| compound | space group | method | density [g/cm³] | energy above competing phases [meV/atom] | cohesive energy [eV/atom] |
|---|---|---|---|---|---|
| Cd<sub>2</sub>OF<sub>2</sub> | P-3m1, trigonal | r2SCAN+rVV10 | 7.16 | 63 | 3.44 |